First-principles data

According to r²SCAN-D4/SMD//B3LYP-D4, Zr–O bond cleavage by HF in the zirconium silicate cluster model Zr(OH)<sub>3</sub>-OSi(OH)<sub>3</sub> in aqueous solution (extra explicit waters: 3, etchant: 1 M, path: new group binds to the metal first) (remark: this method missed its lab check; the metal has fewer neighbors than in many solids, so may react far more easily than its film; the metal may hold too few waters; ωB97M-V's barriers on metals are below measured ones; forms with a further bridge, which can be much lower, were left out) has an overall free-energy barrier ΔG‡ (25 °C, largest climb from the reactants or any earlier minimum) of 49.5 kJ mol⁻¹ and a log10 k (Eyring, per bond, k in s⁻¹, 25 °C, 1 M etchant) of 4.1.
At the DFT (r2SCAN) level, an extra In atom in hydrogenated amorphous silicon nitride (SiN:H) with 20% H (charge +2, mean over cells' lowest sites) (remark: the glass is a bond-switching model; the guest binds to a flaw of the glass in some cells) shows an In Bader charge of 1.21 e and a total spin moment M<sub>tot</sub> of 1 μ_B.
According to rev-vdW-DF2//r²SCAN+rVV10, the etch step (*N)2SiF2 + MeOH(g) → (*N)SiF2(OCH3) + *NH (MeOH breaking the Si-N back bond; once the site has reacted with 1 HF; the site also has a dative bond to *NH2) on β-Si3N4(0001) with 6.0 NH2 and 6.0 NH per nm² (1.50 nm² cell) (remark: r2SCAN+rVV10 missed its lab check on barriers; other bonds change too) has a reverse activation energy of 2.32 eV.
According to RPBE, Ag cluster with 2 atoms on Al(111) (not reacted with the substrate) (remark: the same calculation in r2SCAN+rVV10 missed its lab check) has an energy of the heaped or upright form less the flat-lying form of 0.91 eV.
According to hybrid DFT (HSE06), a single O atom adsorbed on free-standing puckered GeSe monolayer (remark: the same atoms are lower as another defect; such sites, shapes and spins missed their lab check) has a Δz of O above the outermost atomic plane (q = 0) of 0.75 angstrom, an O Bader charge, charge state 0 of -1.26 e, a total spin moment, charge state -1 of 1 μ_B, a nearest-neighbour O–Ge distance in charge state -1 of 1.77 angstrom, an O Bader charge, charge state -1 of -1.28 e and a total spin moment, charge state -2 of 0.0 μ_B.
According to RPBE on r²SCAN+rVV10 geometries, a short-circuited Al(111)/wurtzite AlN(0001)/Al(111) capacitor (10-cation-layer film, fcc Al electrodes strained to the film's lattice, monodomain, sharp interfaces) (remark: the same calculation in HSE06 missed its lab check; an electrode reconstructed) has a Φ<sub>n</sub> (P pointing away from the interface) of 1.91 eV, an n-type Schottky barrier with polarisation pointing towards the interface of 1.98 eV, a hole injection barrier at the electrode from which the polarization points away of 2.43 eV and a hole barrier height for polarization directed toward the interface of 2.35 eV.
According to scalar-relativistic r²SCAN, a two-atom system of uncharged Sc and Sb in free space (lowest state found, E(AB) − E(A) − E(B)) (remark: not checked against measurements) has a V(r = 0.6 Å) of 1038.3 eV, a V(r = 0.7 Å) of 607.6 eV, a V(r = 0.8 Å) of 379.5 eV, a V(r = 0.9 Å) of 249.4 eV, a V(r = 1 Å) of 168.2 eV and a V(r = 1.1 Å) of 114.2 eV.
At the DD-r²SCAN level, the Cu<sub>Si</sub> defect in 4H-SiC (hexagonal Si site, spin moment 2 μB in charge state -1 and 1 μB in charge state -2) (remark: from an extrapolated curve; such barriers missed their lab check, and real ones can be far lower) shows a ΔE<sub>b</sub> for electron capture, q = -1 (classical, from potential energy curves along the configuration coordinate) of 1.19 eV.
At the RPBE on rev-vdW-DF2 geometries level, single Fe atom on free-standing monolayer 1H-TaS<sub>2</sub> with a single Ta vacancy (remark: the same calculation in r2SCAN+rVV10 missed its lab check) shows a binding strength at the deepest site, measured from the isolated atom (positive if bound) of 7.94 eV and an energy of the lowest-energy site referenced to the adatom on the pristine sheet of -4.39 eV.
At the ωB97M-V/SMD//B3LYP-D4 level, the first transition state in the aqueous cleavage of the Ga-O bond of Ga(OH)2(H2O)-OZn(OH)(H2O)2 (a cluster model of an oxide of In, Ga, Zn or Sn, such as IGZO or ITO) by H3PO4 (3 further explicit waters, etchant at 1 mol/L, a path on which the metal first binds the new group; at this point: Ga-O forms) shows a Ga(central)–O(leaving) Wiberg index of 0.56, a charge of the central Ga in Knizia's intrinsic atomic orbital scheme of 1.33 e, an IAO charge on the leaving O of -0.96 e and a Wiberg bond index (WBI) for the incipient Ga–O bond of 0.18.
At the LAK on r²SCAN geometries level, a Ga atom (neighbours O at 1.82, 1.84 and 1.86 Å; nearest metal Zn at 3.13 Å; 1.84 Å from the defect) with the most spin in its sphere at an O vacancy (charge +1; the missing O was bonded to 1 Ga and 2 Zn; nearest metals Ga at 1.8 Å, Zn at 2.0 Å, Zn at 2.2 Å, Zn at 3.0 Å and Ga at 3.6 Å) in InGaZnO<sub>4</sub> in a low-density amorphous state at 5.24 g/cm³ (remark: a learned potential made the glass; this form is never the stable one in HSE06) shows an atomic s spin population ρ<sub>s</sub> in the PAW sphere of 0.069 electrons, a p-orbital spin population in the atom's PAW sphere of 0.077 electrons and a d contribution to the atomic spin moment inside the PAW sphere of 0.010 electrons.
According to ωB97M-V/SMD//B3LYP-D4, TS2 for Hf–O bond cleavage in Hf(OH)<sub>3</sub>-OHf(OH)<sub>3</sub> (HfO<sub>2</sub> cluster model) by aqueous H<sub>2</sub>PO<sub>4</sub>⁻ (3 further explicit waters, etchant at 1 mol/L, a path on which the metal first binds the new group; at this point: H transfer) has a Hf(central)–O(leaving) Wiberg index of 0.85, a charge of the central Hf in Knizia's intrinsic atomic orbital scheme of 1.70 e and an IAO charge on the leaving O of -0.85 e.
According to RPBE-D3//r²SCAN+rVV10, EtSH adsorbed on hydroxylated monoclinic HfO2(-111), with 2.3 terminal OH and 2.3 bridging OH per nm² (coverage 0.76 per nm², intact) (remark: not checked against measurements) has an adsorption energy E<sub>ads</sub> (negative = exothermic) of -0.96 eV.
At the RPBE level, S_Al at the Σ5 (310)[001] STGB in L1₂ Al<sub>3</sub>Sc (solute coverage of one atom per 1.06 nm²) (remark: not checked against measurements) shows a solute-induced change in the work of separation per solute atom in the Rice-Wang model, lowest-energy site on either fracture surface (negative = embrittling) of -1.21 eV.
According to ωB97X-D3(BJ), the transition state of the gas-phase oxidative addition Ru(CH2CHCH2)2 + H2 → RuH2(CH2CHCH2)2 (singlet path, step 2 of 2) has an internuclear distance R(H-H) of the bond that undergoes scission of 1.24 angstrom, a Mayer bond order of the H-H bond cleaved in the reaction of 0.27, a Ru-H distance, shorter of the reaction's new bonds of 1.57 angstrom, a Mayer BO of the shorter Ru-H bond created by the reaction of 0.70, a r(Ru–H) for the longer of the bonds formed in the reaction of 1.62 angstrom and a Mayer bond order (MBO) of the longer Ru–H bond made in the reaction of 0.64.
According to scalar-relativistic r²SCAN, a two-atom system of uncharged Ti and Lu in free space (lowest-lying state found, unrestricted orbitals) has an expectation value of the total spin-squared operator S² at r = 0.3 Å of 0.75, an expectation value of the total spin-squared operator S² at r = 0.35 Å of 0.89, an expectation value of the total spin-squared operator S² at r = 0.4 Å of 0.80, an expectation value of the total spin-squared operator S² at r = 0.45 Å of 0.77, an expectation value of the total spin-squared operator S² at r = 0.5 Å of 0.76 and an expectation value of the total spin-squared operator S² at r = 0.6 Å of 0.76.
According to transition-state theory on rev-vdW-DF2//r²SCAN+rVV10, MoCl5 adsorbed on a full inhibitor layer of trichloro(propyl)silane (bound by Si(nPr)Cl3 → SiC3H7Cl2* + Cl*; 1.7 per nm²), less one molecule per cell, on bare TiN(100) surface (surface cell area 1.78 nm², p = 10 Pa) (remark: not checked against measurements; its electronic state is in doubt; with estimated vibrations) has a base-10 logarithm of the equilibrium fractional coverage of the intact adsorbate at 400 °C, without reactions of 0.0.
At the ωB97X-D3(BJ) level, the reaction of SiH<sub>3</sub>CH<sub>3</sub> with HCl to form SiH<sub>3</sub>Cl and CH<sub>4</sub> in the gas phase shows a reacting Si-C bond length in reactant 1 of 1.87 angstrom, a Mayer's bond order for the reacting silicon-carbon bond in the first-listed reactant of 1.10, a Hirshfeld charge of Si in the first reactant of 0.31 e, a d(H–Cl) of the reacting bond in the second reactant of 1.28 angstrom and a second-reactant Mayer bond order for the H–Cl bond that undergoes reaction of 0.99.
At the r²SCAN+rVV10 level, the reaction Hf(NMe2)4 → C8H23HfN4* + H* (by C-H scission; Hf(NMe2)4 = tetrakis(dimethylamido)hafnium) at a full inhibitor layer of aniline (bound by aniline → C6H6N* + ½ H2; 2.6 per nm²) on clean molybdenum (110) surface (slab cell with a surface area of 1.54 nm²) (remark: not checked against measurements) shows a ΔE<sub>TS</sub> (vs. separated reactants) of 0.81 eV, an activation barrier from the adsorbed state of 1.71 eV and a TS energy on the inhibited surface relative to that on the uninhibited surface, each at its best site of 4.06 eV.
At the LAK on r²SCAN geometries level, an O atom (neighbours Ga at 1.84 Å (which has 4 O), Zn at 1.99 Å (5 O), In at 2.11 Å (5 O); 2.63 Å from the defect) at interstitial H (charge 0; as H on metal; nearest metals Zn at 1.9 Å, Zn at 1.9 Å, In at 2.8 Å, In at 3.0 Å and Ga at 3.2 Å) in amorphous In-Ga-Zn-O (In:Ga:Zn = 2:3:1) (remark: a learned potential made the glass; this form is never the stable one in HSE06) shows an isotropic hyperfine interaction constant of the ¹⁷O nucleus of -13.1 MHz, a ¹⁷O hyperfine principal value (smallest in magnitude) of -1.4 MHz, an intermediate-magnitude ¹⁷O A-tensor principal component of -1.8 MHz and a principal value of A(¹⁷O) with the largest magnitude of -36.3 MHz.
According to r²SCAN+rVV10//rev-vdW-DF2, the reaction 2 RuCl4(g) + 7/2 Si2H6(g) → Ru2Si3(s) + 4 SiCl2(g) + 21/2 H2(g) (remark: this method missed its lab check, putting depositions too far uphill) has a ΔE<sub>el</sub> for the reaction of -7.48 eV, a ΔG<sub>rxn</sub> (200 °C, each gas at 1 bar) of -12.80 eV, a ΔG<sub>rxn</sub> (300 °C, each gas at 1 bar) of -13.79 eV and a ΔG<sub>rxn</sub> (400 °C, each gas at 1 bar) of -14.79 eV.
According to DD-PBE0 on r²SCAN+rVV10 geometries, perovskite-phase SrTiO<sub>3</sub> with 2 indium substituted for titanium and 1 oxygen vacancy for every 4 formula units (lowest-energy arrangement identified, zero stress, space group Cm (No. 8)) (remark: not checked against measurements) has a theoretical electronic band gap of 4.8 eV.
At the RPBE + defect scattering theory level, the Al<sub>i</sub> defect in HfAl (space group Cmcm) (remark: not checked against measurements; another form has nearly the same energy) shows an average residual resistivity per at.% over crystal directions, dilute limit of 24.5 μΩ cm per at.%.
According to HSE06 + Boltzmann transport with a constant mean free path, CsRh<sub>2</sub>As<sub>2</sub> (space group I4/mmm) (r2SCAN-relaxed structure) (remark: the same calculation in r2SCAN missed its lab check; so anisotropic that a polycrystal's value can lie far from the mean) has an ordinary R<sub>H</sub> at 295 K (H ∥ a, low-field limit, negative if electron-like) of -8.87 ×10⁻¹⁰ m³/C, a low-field ordinary Hall coefficient R<sub>H</sub> at 295 K for B ∥ c of -9.58 ×10⁻¹⁰ m³/C and an ordinary Hall effect (OHE) coefficient averaged over orientations at 295 K (weak field, negative for electrons) of -9.11 ×10⁻¹⁰ m³/C.
At the RPBE + transition-state theory with a kT/h prefactor level, a Si dangling bond with two Ge back bonds and one Si back bond near the interface between a HfO<sub>2</sub>/SiO<sub>2</sub> stack and Si<sub>0.75</sub>Ge<sub>0.25</sub>(001) strained to the Si lattice constant (0.6 Å into the Si0.75Ge0.25 from interface 4, the lower (001) face of Si0.75Ge0.25 against SiO2, total charge 0, reaction: Si-H + HF → Si-F + H2) (remark: one path at one site in one model; the products have a lower arrangement; not checked against measurements) shows a log10 of the ZPE-corrected reverse rate constant in s⁻¹ at 125 °C of -7.8 and a log10 of the ZPE-corrected reverse rate constant in s⁻¹ at 400 °C of 0.9.
At the ωB97M-V//r²SCAN+rVV10 level, fluorinated m-ZrO<sub>2</sub>(-111) (18.0 F/nm²) with adsorbed NH<sub>2</sub> (molecularly adsorbed at 0.75 per nm²) (remark: not checked against measurements; the surface is metastable, as it has a lower form) shows an adsorption energy E<sub>ads</sub> (negative = exothermic) of -1.11 eV.
At the ωB97X-D3(BJ) level, gaseous SeMe(SH)⁺ (doublet, cation of: methyl(sulfanyl)selenium) shows a R_Se–C of 1.931 angstrom, a R_Se–S of 2.115 angstrom and a C-Se-S bond angle of 97 °.
At the HSE06 on r²SCAN geometries level, an In atom (bonded to 6 O at 2.09 to 2.23 Å) in amorphous In-Ga-Zn-O (In:Ga:Zn = 5:1:3) (non-defective cell, melt-quench realization 3) (remark: such values missed their lab check, which had only other elements; a learned potential made the glass) shows a quadrupole coupling constant C_Q of ¹¹⁵In of 161 MHz.
According to transition-state theory on optB88-vdW//r²SCAN+rVV10, AlCl3 adsorbed on a full inhibitor layer of (dimethylamino)trimethylsilane (bound by SiMe3(NMe2) → SiC5H14N* + ½ H2; 1.9 per nm²), less one molecule per cell, on clean ruthenium (0001) surface (surface cell area 1.57 nm², p = 10 Pa) (remark: not checked against measurements; with estimated vibrations) has a base-10 logarithm of the equilibrium fractional coverage of the intact adsorbate at 250 °C, without reactions of 0.0.
According to DFT (r2SCAN), an O atom (bonded to 2 Ga and 1 Zn; 2.84 Å from the defect) at an O vacancy (charge 0; the missing O was bonded to 3 Ga; nearest metals Ga at 1.5 Å, Ga at 1.7 Å, Ga at 2.7 Å, Zn at 3.1 Å and Zn at 3.2 Å) in non-crystalline Ga-Zn oxide of metal composition Ga:Zn = 1:1 (remark: not checked against measurements; a learned potential made the glass; with the core hole its sign may differ) has an O 1s XPS binding energy shift (initial-state approximation) referenced to the mean of all O sites in the defect-free film of -0.09 eV and a change in the atom's initial-state O 1s binding energy on introducing the defect of -0.36 eV.
According to RPBE ΔSCF on r²SCAN+rVV10 geometries, a Cl atom (bonded to Mo, and to Cu of the surface; one of 2 alike) of intact adsorbed MoOCl4 on adsorbate-free Cu(111) (adsorbate coverage of 1.14 per nm²) (remark: not checked against measurements; at best metastable, as a reacted form is lower) has a chemical shift of the chlorine 2p3/2 binding energy relative to chlorine bonded to molybdenum in MoOCl<sub>4</sub> vapour, corrected by adding the work function of the adsorbate-free surface of -2.49 eV.
According to r²SCAN + SOC, CaZnGe (space group P63/mmc) (r2SCAN structure) has a resistivity–mean free path product for transport along a, constant-λ approximation of 147 ×10⁻¹⁶ Ω m², a (ρ₀λ)_c, constant mean free path of 141 ×10⁻¹⁶ Ω m² and a ρ<sub>0λ</sub> from the directionally averaged conductivity in the constant-mean-free-path approximation of 145 ×10⁻¹⁶ Ω m².